Simulation summary

Formula & Space group & Theory & Result \\
\hline
CaLa2Cu3 & P4/mmm, no. 123 & r²SCAN & reflectivity (450 nm) 49 %; reflectivity (550 nm) 50 %; reflectivity (633 nm) 47 %; reflectivity (650 nm) 48 % \\
La3Ni4Zn4 & Immm, no. 71 & r²SCAN & La 5d PDOS at E_F (states/eV/La atom) 0.76; La 4f PDOS at E_F (states/eV/La atom) 0.11; Ni 3d PDOS at E_F (states/eV/Ni atom) 0.36; Zn 3d PDOS at E_F (states/eV/Zn atom) 0.009 \\
Rb3NbBr6 & P21/c, no. 14 & r²SCAN+rVV10 & net magnetization 0.0 Bohr magnetons per atom \\
C10H8CuN2O6V2 & P-1 & HSE06 & max. abs. magnetic moment per Cu atom (within atomic spheres) 0.74 μ_B \\